Relaxed structures from a DFT study of K on Ga's site in Ga7AlAs8 (F-43m)

They can include metastable forms and reference structures, such as a clean host or a free molecule. Learned potentials proposed many of the starting structures, and made any amorphous part.

A periodic cell (Al4As32Ga27K, charge -2), relaxed in r2SCAN with forces of up to 0.12 eV/Å left:
64
Lattice="0 11.3396 0 -11.3396 0 0 0 0 11.3396" pbc="T T T"
Ga -8.429 2.91 0.03
Al -0.023 5.631 0.036
Ga -5.615 5.725 0.027
Al -5.707 11.316 0.037
Ga -2.877 2.786 0.107
Ga -8.554 8.466 0.104
As -4.28 4.27 1.447
As -7.073 7.058 1.446
As -1.433 7.071 1.443
As -4.27 9.906 1.447
As -7.128 1.385 1.467
As -1.481 1.409 1.494
As -9.956 4.209 1.468
As -9.935 9.869 1.481
Ga -5.687 2.819 2.848
Ga -8.522 5.65 2.848
Ga -2.849 0.01 2.858
Ga -0.093 2.788 2.891
Ga -2.849 5.662 2.862
Ga -11.329 8.497 2.851
Ga -5.681 8.489 2.862
Ga -8.553 11.247 2.884
As -9.952 1.385 4.3
As -4.248 1.419 4.259
As -7.101 4.238 4.272
As -1.432 4.274 4.297
As -9.922 7.095 4.255
As -4.275 7.066 4.289
As -7.068 9.91 4.296
As -1.435 9.905 4.277
Ga -0.01 5.723 5.641
Ga -5.62 11.329 5.644
Ga -8.519 2.82 5.691
Ga -2.839 2.821 5.697
Al -5.691 5.649 5.701
Ga -8.518 8.501 5.696
Ga -2.848 8.49 5.693
Al -0.026 11.313 5.717
As -7.01 1.388 7.025
As -9.95 4.333 7.022
As -1.452 1.39 7.133
As -4.262 4.238 7.113
As -7.099 7.079 7.112
As -1.436 7.06 7.09
As -9.949 9.886 7.133
As -4.277 9.905 7.089
Ga -0.022 2.909 8.445
Ga -5.677 2.819 8.536
Ga -2.839 5.649 8.536
Ga -8.518 5.663 8.534
Ga -5.686 8.501 8.534
Ga -8.432 11.314 8.45
Ga -0.086 8.476 8.558
Ga -2.861 11.251 8.56
As -9.169 2.168 9.179
As -4.236 7.102 9.935
As -4.283 1.383 9.963
As -1.458 4.21 9.972
As -7.003 4.337 9.966
As -9.955 7.055 9.963
As -7.125 9.88 9.97
As -1.45 9.884 9.95
K -10.83 0.537 10.887
Ga -2.833 8.508 11.338

A periodic cell (Al4As32Ga27K), relaxed in r2SCAN with forces of up to 0.14 eV/Å left:
64
Lattice="0 11.3396 0 -11.3396 0 0 0 0 11.3396" pbc="T T T"
K -0.025 11.319 1.187
As -7.076 1.427 1.357
As -4.226 4.235 1.431
As -9.913 4.264 1.357
As -7.101 7.11 1.428
As -1.415 7.096 1.363
As -4.243 9.925 1.364
As -1.982 1.979 1.708
As -9.368 9.364 1.706
Ga -5.684 2.817 2.824
Ga -0.044 2.993 2.843
Ga -8.523 5.657 2.823
Ga -2.796 5.688 2.819
Ga -5.652 8.543 2.818
Ga -8.349 11.297 2.842
Ga -2.979 0.046 2.861
Ga -11.294 8.359 2.86
As -9.964 1.377 4.119
As -1.393 9.946 4.142
As -7.095 4.246 4.216
As -4.263 7.077 4.199
As -4.341 1.415 4.336
As -1.416 4.334 4.338
As -9.923 6.999 4.336
As -7.007 9.924 4.336
Ga -8.539 2.801 5.58
Al -5.675 5.664 5.628
Ga -2.827 8.511 5.565
Al -0.004 11.336 5.62
Ga -2.841 2.837 5.665
Ga -8.503 8.5 5.665
Ga -0.001 5.668 5.792
Ga -5.674 11.338 5.792
As -1.409 1.409 7.043
As -9.931 9.932 7.042
As -7.161 1.424 7.075
As -9.915 4.18 7.074
As -4.269 4.261 7.054
As -7.079 7.07 7.054
As -1.441 7.155 7.066
As -4.186 9.898 7.063
Ga -5.717 2.848 8.44
Ga -8.492 5.623 8.44
Ga -2.855 5.707 8.44
Ga -5.634 8.486 8.439
Ga -8.596 0.055 8.514
Ga -11.282 2.743 8.512
Ga -0.062 8.589 8.495
Ga -2.752 11.275 8.493
As -4.293 1.379 9.802
As -1.379 4.302 9.81
As -9.959 7.046 9.804
As -7.037 9.959 9.813
As -7.084 4.255 9.913
As -4.262 7.079 9.908
As -10.056 1.283 10.014
As -1.296 10.044 9.991
Ga -2.907 2.908 11.057
Ga -8.431 8.432 11.062
Ga -8.559 2.78 11.216
Ga -2.783 8.557 11.211
Al -5.662 0.002 11.309
Al -11.338 5.677 11.308
Ga -5.669 5.668 11.333

A periodic cell (Al4As32Ga27K, charge -1, atomic moments summing to 0.6 μB), relaxed in r2SCAN:
64
Lattice="0 11.3396 0 -11.3396 0 0 0 0 11.3396" pbc="T T T"
K -0.076 11.285 1.032
As -7.085 1.433 1.348
As -9.905 4.255 1.348
As -4.267 4.273 1.371
As -7.065 7.071 1.374
As -1.42 7.095 1.352
As -4.243 9.919 1.353
As -1.948 1.949 1.801
As -9.41 9.412 1.776
Ga -5.67 2.83 2.792
Ga -0.006 2.959 2.846
Ga -8.51 5.669 2.793
Ga -2.82 5.675 2.789
Ga -5.663 8.52 2.79
Ga -8.382 11.331 2.844
Ga -2.962 0.016 2.871
Ga -11.32 8.379 2.865
As -9.939 1.399 4.17
As -7.089 4.25 4.207
As -4.26 7.079 4.202
As -1.402 9.934 4.181
As -4.335 1.413 4.314
As -1.407 4.325 4.304
As -9.926 7.008 4.312
As -7.016 9.93 4.303
Al 0 0 5.638
Ga -8.514 2.825 5.612
Ga -2.829 2.832 5.647
Al -5.674 5.665 5.632
Ga -8.508 8.511 5.648
Ga -2.834 8.505 5.603
Ga -0.003 5.667 5.754
Ga -5.676 11.337 5.755
As -7.129 1.419 7.078
As -1.407 1.415 7.059
As -9.92 4.211 7.076
As -4.258 4.253 7.052
As -7.087 7.081 7.051
As -1.429 7.125 7.068
As -9.924 9.932 7.059
As -4.216 9.909 7.066
Ga -8.578 0.069 8.517
Ga -11.27 2.762 8.515
Ga -5.689 2.838 8.46
Ga -8.502 5.65 8.459
Ga -2.845 5.687 8.459
Ga -5.652 8.494 8.457
Ga -0.064 8.571 8.494
Ga -2.77 11.275 8.492
As -4.261 1.386 9.835
As -1.392 4.268 9.838
As -9.951 7.078 9.836
As -7.07 9.947 9.838
As -7.079 4.26 9.897
As -4.268 7.072 9.898
As -1.332 10.008 9.946
As -10.032 1.308 9.991
Ga -8.549 2.789 11.197
Ga -2.891 2.893 11.171
Ga -8.439 8.441 11.171
Ga -2.792 8.546 11.199
Al -5.668 0.001 11.298
Al -11.338 5.671 11.298
Ga -5.675 5.665 11.319

A periodic cell (Al4As32Ga27K, charge -2), relaxed in r2SCAN with forces of up to 0.15 eV/Å left:
64
Lattice="0 11.3396 0 -11.3396 0 0 0 0 11.3396" pbc="T T T"
Ga -2.898 2.729 0.036
Ga -5.696 5.662 0.014
Ga -8.54 8.483 0.017
Ga -2.842 8.486 0.007
Al -5.714 11.315 0.026
Ga -0.117 11.309 0.043
As -9.201 4.981 0.686
As -1.497 1.369 1.429
As -4.284 4.234 1.434
As -1.456 7.047 1.439
As -9.956 9.911 1.442
As -4.252 9.921 1.413
As -7.141 1.375 1.454
As -7.028 7.156 1.454
K -10.677 3.117 2.322
Ga -5.702 2.814 2.846
Ga -5.616 8.528 2.843
Ga -0.017 8.467 2.847
Ga -2.85 11.32 2.821
Ga -2.855 5.62 2.917
Ga -8.441 5.718 2.863
Ga -8.556 11.298 2.949
As -1.392 4.219 4.216
As -4.263 1.4 4.262
As -7.134 4.197 4.301
As -9.946 7.049 4.287
As -4.292 7.069 4.274
As -7.059 9.881 4.264
As -1.44 9.892 4.269
As -9.926 1.29 4.401
Ga -2.787 2.853 5.623
Ga -8.549 2.726 5.729
Al -5.7 5.634 5.681
Ga -0.089 5.618 5.679
Ga -8.515 8.487 5.674
Ga -2.857 8.47 5.675
Ga -5.682 11.327 5.679
Al -0.009 11.28 5.72
As -4.219 4.237 7.044
As -7.064 1.392 7.129
As -1.435 1.396 7.102
As -9.948 4.232 7.108
As -7.102 7.066 7.096
As -1.439 7.082 7.104
As -9.922 9.898 7.101
As -4.266 9.903 7.094
Ga -5.603 2.821 8.443
Ga -0.017 2.816 8.534
Ga -2.84 5.637 8.515
Ga -8.534 5.665 8.522
Ga -5.683 8.489 8.514
Ga -0.016 8.518 8.463
Ga -8.527 11.326 8.524
Ga -2.859 11.329 8.519
As -7.001 4.229 9.824
As -4.312 1.379 9.916
As -9.982 7.138 9.87
As -4.263 7.063 9.93
As -7.114 9.898 9.938
As -1.437 9.888 9.895
As -9.958 1.376 9.963
As -1.467 4.202 9.969
Ga -8.417 2.821 11.242
Al -0.034 5.709 11.287

A periodic cell (Al4As32Ga27K), relaxed in r2SCAN with forces of up to 0.16 eV/Å left:
64
Lattice="0 11.3396 0 -11.3396 0 0 0 0 11.3396" pbc="T T T"
Al -5.688 0.007 0.031
Ga -2.843 8.504 0.002
Ga -8.529 8.581 0.019
Ga -8.566 2.957 0.051
Al -11.287 5.645 0.088
As -1.974 1.128 0.874
As -7.088 1.471 1.408
As -4.287 4.364 1.447
As -7.156 7.096 1.41
As -1.407 7.118 1.42
As -4.341 9.836 1.421
As -9.954 10.048 1.449
As -10.052 4.163 1.547
K -11.326 1.647 2.831
Ga -5.664 2.857 2.826
Ga -8.596 5.659 2.772
Ga -5.665 8.374 2.837
Ga -11.337 8.545 2.829
Ga -2.977 11.307 2.796
Ga -2.752 5.677 2.901
Ga -8.349 11.327 2.89
As -1.297 4.169 4.126
As -7.042 4.355 4.209
As -9.931 7.121 4.245
As -1.387 10.027 4.227
As -4.25 1.462 4.253
As -4.194 7.091 4.285
As -7.003 9.827 4.253
As -9.375 1.103 4.824
Ga -5.657 0.006 5.638
Ga -2.786 2.957 5.618
Ga -0.066 5.67 5.583
Ga -8.428 3.089 5.731
Al -5.642 5.712 5.694
Ga -8.502 8.503 5.678
Ga -2.825 8.592 5.654
Al -11.297 11.296 5.826
As -1.439 7.101 7.02
As -7.098 1.397 7.072
As -1.418 1.461 7.074
As -4.261 4.26 7.096
As -9.953 4.361 7.116
As -7.08 7.106 7.103
As -4.254 9.967 7.092
As -9.92 9.83 7.179
Ga -8.521 0.002 8.522
Ga -2.801 0.015 8.49
Ga -5.667 2.836 8.505
Ga -11.334 2.854 8.489
Ga -2.852 5.725 8.468
Ga -11.335 8.374 8.509
Ga -5.669 8.536 8.504
Ga -8.496 5.725 8.552
As -1.422 9.827 9.838
As -4.243 1.393 9.935
As -9.918 1.465 9.919
As -7.085 4.253 9.916
As -1.379 4.351 9.87
As -4.268 7.107 9.917
As -7.084 9.954 9.927
As -9.919 7.084 9.999
Ga -0.056 11.32 11.185
Ga -2.915 3.095 11.252
Ga -5.722 5.723 11.328

A periodic cell (Al4As32Ga27K, charge -1, atomic moments summing to 0.6 μB), relaxed in r2SCAN:
64
Lattice="0 11.3396 0 -11.3396 0 0 0 0 11.3396" pbc="T T T"
Al -5.673 0.027 0.018
Ga -8.551 2.971 0.041
Ga -2.832 8.515 0.008
Ga -8.515 8.554 0.004
Al -11.283 5.65 0.073
As -1.941 1.037 0.896
As -7.089 1.476 1.401
As -4.258 4.337 1.444
As -7.127 7.094 1.416
As -1.41 7.103 1.424
As -4.334 9.851 1.426
As -9.934 10.002 1.433
As -10.013 4.204 1.509
K -0.014 1.823 2.826
Ga -5.666 2.866 2.83
Ga -8.573 5.66 2.767
Ga -5.67 8.408 2.842
Ga -11.336 8.53 2.832
Ga -2.961 11.3 2.821
Ga -2.77 5.674 2.909
Ga -8.381 11.327 2.857
As -1.326 4.208 4.158
As -7.068 4.331 4.225
As -9.928 7.102 4.248
As -7.017 9.859 4.246
As -1.401 9.992 4.239
As -4.243 1.473 4.263
As -4.222 7.09 4.278
As -9.426 1.042 4.768
Ga -2.789 2.971 5.629
Ga -0.07 5.666 5.603
Ga -5.667 0.032 5.656
Ga -8.438 2.983 5.716
Al -5.654 5.695 5.691
Ga -8.509 8.516 5.667
Ga -2.832 8.562 5.663
Al -11.316 11.296 5.795
As -1.429 7.098 7.049
As -7.066 1.453 7.102
As -1.422 1.468 7.072
As -9.943 4.331 7.088
As -4.265 4.266 7.105
As -7.088 7.107 7.094
As -4.254 9.967 7.09
As -9.928 9.851 7.167
Ga -8.51 0.028 8.502
Ga -2.823 0.041 8.501
Ga -5.67 2.844 8.508
Ga -11.334 2.863 8.494
Ga -8.504 5.706 8.532
Ga -2.842 5.705 8.486
Ga -11.336 8.407 8.509
Ga -5.67 8.533 8.505
As -1.416 9.855 9.847
As -4.278 1.446 9.909
As -9.908 1.472 9.924
As -7.078 4.265 9.912
As -1.391 4.324 9.905
As -4.258 7.107 9.926
As -7.086 9.961 9.926
As -9.927 7.08 9.973
Ga -0.017 11.31 11.21
Ga -2.902 2.991 11.271
Ga -5.699 5.703 11.338

A periodic cell (Al4As32Ga27K), relaxed in r2SCAN with forces of up to 0.16 eV/Å left:
64
Lattice="0 11.3396 0 -11.3396 0 0 0 0 11.3396" pbc="T T T"
Ga -5.595 5.642 0.028
Ga -2.828 8.494 0.012
Al -5.678 11.332 0.005
Ga -8.533 2.898 0.081
Al -11.238 5.617 0.05
As -1.703 0.872 0.881
As -7.064 1.43 1.418
As -7.078 7.021 1.411
As -1.37 7.094 1.406
As -4.337 9.839 1.412
As -9.81 9.886 1.442
As -10.017 4.139 1.531
As -4.128 4.22 1.453
Ga -5.643 2.841 2.829
Ga -8.529 5.589 2.77
Ga -11.318 8.517 2.825
Ga -5.788 8.507 2.833
Ga -2.87 11.2 2.791
Ga -8.513 0.091 2.897
K -1.174 2.835 2.853
Ga -2.853 5.83 2.886
As -4.162 1.445 4.223
As -10.009 1.519 4.151
As -7.063 4.251 4.24
As -9.824 7.14 4.215
As -1.374 9.931 4.249
As -4.352 7.165 4.256
As -7.073 9.993 4.265
As -1.717 4.808 4.816
Al -11.235 0.04 5.629
Ga -8.508 2.768 5.58
Ga -2.83 8.52 5.629
Ga -5.585 0.01 5.658
Ga -11.075 5.748 5.742
Al -5.678 5.665 5.677
Ga -8.447 8.547 5.682
Ga -2.875 2.879 5.81
As -7.071 1.401 7.02
As -1.375 1.422 7.076
As -9.806 4.223 7.122
As -7.066 7.096 7.097
As -1.436 7.08 7.065
As -9.913 9.917 7.091
As -4.206 9.921 7.09
As -4.341 4.255 7.173
Ga -2.826 0.038 8.491
Ga -11.318 2.844 8.492
Ga -5.787 2.834 8.507
Ga -2.83 5.656 8.515
Ga -11.326 8.501 8.499
Ga -5.64 8.508 8.501
Ga -8.448 11.326 8.464
Ga -8.447 5.687 8.556
As -4.348 1.411 9.848
As -9.828 1.45 9.87
As -1.372 4.261 9.915
As -9.927 7.083 9.924
As -4.227 7.084 9.925
As -7.065 9.911 9.913
As -1.431 9.931 9.918
As -7.079 4.256 9.99
Ga -2.851 2.783 11.188
Ga -8.448 8.453 11.32
Ga -11.086 11.26 11.255

A periodic cell (Al4As32Ga27K, charge -1, atomic moments summing to 0.6 μB), relaxed in r2SCAN:
64
Lattice="0 11.3396 0 -11.3396 0 0 0 0 11.3396" pbc="T T T"
Al -5.662 0.029 0.035
Ga -5.683 5.703 0.016
Ga -2.828 8.514 0.019
Ga -8.503 8.558 0.036
Ga -8.531 2.966 0.069
Al -11.26 5.663 0.093
As -2.049 0.913 0.801
As -7.075 1.473 1.426
As -7.12 7.088 1.444
As -1.402 7.11 1.439
As -4.341 9.84 1.446
As -9.991 4.212 1.528
As -4.237 4.348 1.472
As -9.918 10.012 1.462
K -0.181 1.862 2.69
Ga -5.651 2.872 2.844
Ga -8.558 5.655 2.807
Ga -11.324 8.534 2.844
Ga -2.969 11.28 2.85
Ga -8.399 0.029 2.908
Ga -2.765 5.699 2.941
Ga -5.681 8.422 2.869
As -1.323 4.225 4.185
As -4.229 1.479 4.284
As -7.049 4.324 4.258
As -9.916 7.109 4.269
As -4.22 7.113 4.305
As -7.032 9.88 4.274
As -1.378 10 4.257
As -9.565 1.244 4.633
Ga -0.039 5.66 5.627
Ga -5.651 0.028 5.669
Ga -2.771 2.97 5.659
Al -5.639 5.703 5.712
Ga -8.503 8.521 5.692
Ga -2.809 8.57 5.68
Al -11.274 -0.001 5.78
Ga -8.392 2.959 5.771
As -7.041 1.435 7.133
As -1.401 1.469 7.092
As -9.909 4.329 7.119
As -4.253 4.268 7.124
As -7.076 7.114 7.116
As -1.41 7.093 7.061
As -4.237 9.97 7.106
As -9.912 9.881 7.165
Ga -8.501 0.027 8.529
Ga -2.809 0.048 8.513
Ga -11.317 2.868 8.514
Ga -5.661 2.853 8.527
Ga -2.831 5.707 8.502
Ga -11.32 8.419 8.503
Ga -5.66 8.542 8.52
Ga -8.49 5.721 8.565
As -1.406 9.844 9.846
As -9.895 1.475 9.948
As -4.257 1.456 9.934
As -7.069 4.267 9.934
As -1.367 4.336 9.924
As -4.251 7.107 9.938
As -9.917 7.104 9.988
As -7.076 9.961 9.95
Ga -11.338 11.285 11.212
Ga -2.859 3.007 11.313

A periodic cell (Al4As32Ga27K, charge -1, atomic moments summing to 0.6 μB), relaxed in r2SCAN with forces of up to 0.14 eV/Å left:
64
Lattice="0 11.3396 0 -11.3396 0 0 0 0 11.3396" pbc="T T T"
Al -5.716 0.031 0.021
Ga -8.597 2.964 0.042
Ga -2.875 8.533 0.001
Ga -8.556 8.567 0.006
Al -0.004 5.661 0.067
As -1.783 1.289 1.074
As -7.128 1.476 1.415
As -4.299 4.335 1.422
As -7.151 7.121 1.411
As -1.451 7.127 1.417
As -4.345 9.886 1.421
As -9.975 10.013 1.431
As -10.051 4.235 1.507
Ga -2.945 0.014 2.774
Ga -5.694 2.871 2.83
Ga -8.599 5.692 2.768
Ga -5.653 8.401 2.837
Ga -0.028 8.543 2.834
Ga -2.788 5.658 2.885
Ga -8.379 11.276 2.862
K -11.119 1.833 2.982
As -4.277 1.461 4.25
As -1.342 4.197 4.158
As -7.105 4.339 4.214
As -1.435 10.012 4.228
As -9.959 7.123 4.255
As -4.222 7.074 4.277
As -7.003 9.831 4.255
As -9.299 0.88 4.929
Ga -2.836 2.958 5.623
Ga -0.107 5.687 5.61
Ga -5.691 0.037 5.665
Ga -8.496 3 5.701
Al -5.691 5.704 5.681
Ga -8.533 8.522 5.679
Ga -2.852 8.574 5.658
Al -0.016 11.27 5.819
As -7.105 1.464 7.099
As -1.45 1.47 7.072
As -9.986 4.342 7.092
As -4.299 4.279 7.098
As -7.109 7.113 7.097
As -1.462 7.122 7.061
As -4.277 9.969 7.089
As -9.955 9.84 7.199
Ga -8.538 0.036 8.512
Ga -2.846 0.038 8.498
Ga -5.695 2.853 8.511
Ga -0.029 2.869 8.5
Ga -8.528 5.711 8.527
Ga -2.886 5.727 8.479
Ga -0.021 8.41 8.547
Ga -5.699 8.547 8.504
As -4.317 1.426 9.899
As -9.952 1.466 9.925
As -7.114 4.268 9.92
As -1.444 4.332 9.891
As -4.3 7.122 9.924
As -1.45 9.878 9.868
As -7.118 9.963 9.929
As -9.95 7.069 9.988
Ga -0.087 0.013 11.248
Ga -2.971 2.976 11.226
Ga -5.738 5.721 11.334

A periodic cell (Al4As32Ga27K, charge -2), relaxed in r2SCAN with forces of up to 0.18 eV/Å left:
64
Lattice="0 11.3396 0 -11.3396 0 0 0 0 11.3396" pbc="T T T"
Al -5.615 0.012 0.008
Ga -5.633 5.673 0.011
Ga -8.474 8.52 0.006
Ga -2.798 8.516 0.001
Ga -8.481 2.926 0.051
Al -11.236 5.669 0.055
As -2.178 0.644 0.63
As -7.035 1.437 1.418
As -7.098 7.052 1.421
As -1.374 7.107 1.425
As -4.334 9.81 1.444
As -9.854 9.965 1.449
As -9.911 4.249 1.481
As -4.188 4.297 1.451
K -0.534 2.184 2.411
Ga -5.62 2.851 2.839
Ga -8.503 5.647 2.828
Ga -5.706 8.426 2.846
Ga -11.291 8.526 2.837
Ga -2.908 11.244 2.837
Ga -8.43 0.044 2.918
Ga -2.779 5.724 2.921
As -9.81 1.426 4.316
As -4.181 1.455 4.271
As -7.034 4.276 4.272
As -1.345 4.321 4.254
As -9.875 7.11 4.274
As -4.238 7.129 4.289
As -7.012 9.913 4.264
As -1.347 9.972 4.263
Al -11.21 0.035 5.691
Ga -5.606 0.015 5.668
Ga -8.46 2.836 5.68
Ga -2.751 2.951 5.672
Ga -11.322 5.681 5.673
Al -5.626 5.689 5.692
Ga -8.454 8.533 5.679
Ga -2.786 8.55 5.669
As -7.062 1.413 7.068
As -1.36 1.445 7.076
As -9.871 4.282 7.103
As -4.234 4.274 7.11
As -7.051 7.101 7.103
As -1.394 7.083 7.067
As -9.878 9.906 7.118
As -4.199 9.95 7.103
Ga -5.695 2.848 8.448
Ga -8.465 0.007 8.515
Ga -2.781 0.041 8.513
Ga -11.29 2.845 8.513
Ga -8.459 5.687 8.537
Ga -2.792 5.674 8.512
Ga -11.292 8.437 8.457
Ga -5.626 8.518 8.508
As -4.312 1.463 9.84
As -1.355 9.839 9.83
As -9.867 1.439 9.947
As -7.04 4.255 9.92
As -1.354 4.282 9.941
As -9.893 7.094 9.932
As -4.216 7.088 9.928
As -7.044 9.934 9.934
Ga -2.872 2.87 11.269
Ga -11.295 11.266 11.266

A periodic cell (Al4As32Ga27K, charge -2), relaxed in r2SCAN with forces of up to 0.12 eV/Å left:
64
Lattice="0 11.3396 0 -11.3396 0 0 0 0 11.3396" pbc="T T T"
Ga -8.555 2.849 0.042
Al -11.275 5.612 0.009
As -1.376 1.382 1.306
As -7.069 1.399 1.391
As -4.212 4.209 1.363
As -7.075 7.09 1.404
As -1.396 7.07 1.387
As -9.902 9.908 1.384
As -4.271 9.901 1.391
As -9.969 4.186 1.454
Ga -8.513 5.623 2.741
Ga -2.784 11.337 2.713
Ga -8.5 0 2.833
Ga -5.658 2.836 2.812
Ga -2.908 5.734 2.797
Ga -11.327 8.498 2.816
Ga -5.732 8.56 2.814
K -0.659 3.184 3.471
As -9.853 1.375 4.236
As -4.212 1.409 4.207
As -7.064 4.259 4.23
As -9.898 7.069 4.222
As -4.342 7.173 4.199
As -7.1 9.943 4.248
As -1.389 9.94 4.22
As -2.202 5.043 5.023
Ga -8.457 2.755 5.619
Ga -2.81 8.498 5.621
Al -11.241 11.327 5.632
Ga -5.636 11.338 5.639
Ga -11.313 5.733 5.728
Al -5.649 5.671 5.654
Ga -8.501 8.497 5.657
Ga -2.958 2.844 5.775
As -1.388 1.411 7.034
As -9.88 4.216 7.04
As -7.04 1.403 7.085
As -7.081 7.079 7.073
As -9.915 9.89 7.101
As -4.232 9.906 7.05
As -4.377 4.237 7.204
As -1.379 7.172 7.153
Ga -2.823 -0.001 8.453
Ga -11.327 2.834 8.477
Ga -8.504 5.659 8.489
Ga -2.83 5.678 8.486
Ga -5.661 8.504 8.485
Ga -8.485 11.329 8.466
Ga -5.746 2.822 8.582
Ga -11.327 8.538 8.565
As -9.901 1.402 9.891
As -4.273 1.383 9.874
As -1.406 4.252 9.892
As -9.929 7.066 9.914
As -4.255 7.081 9.918
As -7.086 9.907 9.905
As -1.432 9.931 9.912
As -7.138 4.244 9.965
Ga -2.802 2.743 11.268
Ga -5.665 5.654 11.336
Ga -8.499 8.47 11.313
Ga -2.831 8.496 11.33
Al -5.661 11.319 11.315
Ga -0.003 11.317 11.296

A periodic cell (Al8As64Ga55K, charge -2), relaxed in r2SCAN:
128
Lattice="-11.3396 0 11.3396 0 11.3396 11.3396 -11.3396 11.3396 0" pbc="T T T"
Ga -5.667 5.642 0.028
Ga -8.532 8.507 0.028
As -4.237 4.235 1.436
As -7.09 7.081 1.425
As -9.944 9.936 1.437
As -1.443 1.404 1.468
Ga -5.66 2.822 2.847
Ga -8.509 5.662 2.847
Ga -5.66 8.489 2.847
Ga -2.821 5.619 2.927
Ga -11.356 8.512 2.851
Ga -8.542 11.319 2.938
As -1.398 4.187 4.229
As -4.245 1.404 4.266
As -7.091 4.243 4.264
As -9.936 7.078 4.264
As -4.263 7.082 4.258
As -12.778 9.919 4.272
As -7.066 9.888 4.257
As -9.924 12.667 4.352
Ga -2.803 2.865 5.641
Ga -8.508 2.827 5.685
Ga -0.094 5.617 5.656
Ga -11.353 5.666 5.69
Al -5.669 5.667 5.675
Ga -8.507 8.501 5.678
Ga -2.842 8.491 5.678
Al -11.33 11.318 5.69
Ga -5.679 11.328 5.681
Ga -8.539 14.077 5.695
As -7.089 1.403 7.099
As -9.931 4.245 7.103
As -4.225 4.25 7.055
As -12.777 7.084 7.103
As -7.091 7.079 7.088
As -1.417 7.087 7.101
As -15.606 9.911 7.1
As -9.926 9.924 7.085
As -4.255 9.915 7.093
As -12.774 12.74 7.086
As -7.066 12.749 7.121
As -9.941 15.577 7.075
Ga -5.608 2.832 8.441
Ga -11.346 2.832 8.54
Ga -14.173 5.645 8.531
Ga -8.508 5.676 8.521
Ga -2.84 5.664 8.503
Ga -11.346 8.548 8.463
Ga -5.678 8.499 8.512
Ga -19.864 11.341 8.53
Ga -14.185 11.34 8.517
Ga -8.509 11.33 8.507
Ga -2.844 11.33 8.518
Ga -11.353 14.161 8.495
Ga -5.666 14.162 8.519
Ga -8.531 16.985 8.504
Ga -11.348 19.834 8.506
As -6.997 4.226 9.829
As -9.962 7.162 9.849
As -15.603 7.071 9.939
As -4.256 7.077 9.929
As -18.443 9.913 9.94
As -12.774 9.911 9.924
As -7.096 9.918 9.931
As -1.421 9.896 9.913
As -15.613 12.744 9.928
As -9.935 12.748 9.931
As -4.274 12.745 9.92
As -12.765 15.581 9.929
As -7.092 15.585 9.929
As -9.93 18.42 9.931
As -9.954 1.392 9.963
As -12.78 4.223 9.969
Ga -8.42 2.831 11.252
Al -11.345 5.736 11.273
Ga -5.689 5.672 11.342
Ga -8.508 8.486 11.338
Ga -2.842 8.501 11.344
Ga -11.352 11.323 11.345
Al -5.674 11.33 11.342
Ga -14.194 14.167 11.341
Ga -8.51 14.163 11.348
Al -11.353 17.005 11.344
Ga -14.174 8.484 11.36
Al -17.039 11.344 11.359
Ga -0.106 11.338 11.389
Ga -2.839 14.077 11.386
As -9.181 4.997 12.012
As -12.777 7.049 12.78
As -7.009 7.17 12.793
As -15.605 9.917 12.753
As -9.93 9.91 12.766
As -4.24 9.938 12.757
As -18.471 12.73 12.788
As -12.771 12.749 12.765
As -7.091 12.745 12.767
As -15.61 15.585 12.768
As -9.934 15.588 12.763
As -12.765 18.417 12.768
K -10.688 3.225 13.683
Ga -2.827 11.342 14.149
Ga -11.344 8.474 14.177
Ga -14.19 11.325 14.185
Ga -8.51 11.327 14.186
Ga -17.048 14.171 14.179
Ga -11.348 14.167 14.184
Ga -14.196 17.009 14.186
Ga -19.775 17.08 14.186
Ga -16.959 19.897 14.18
As -9.947 7.055 15.618
As -12.758 9.911 15.596
As -7.089 9.912 15.608
As -9.933 12.747 15.607
As -15.608 12.756 15.595
As -18.47 15.559 15.623
As -12.771 15.586 15.603
As -15.616 18.421 15.61
Al -11.35 11.327 17.024
Ga -5.676 11.338 17.013
Ga -14.189 14.165 17.027
Al -17.038 16.988 17.01
Ga -19.862 19.825 17.012
Ga -14.186 19.829 17.014
As -9.922 9.917 18.437
As -12.758 12.753 18.441
As -15.605 15.594 18.436
As -18.441 18.411 18.437
Ga -17.024 19.832 19.859
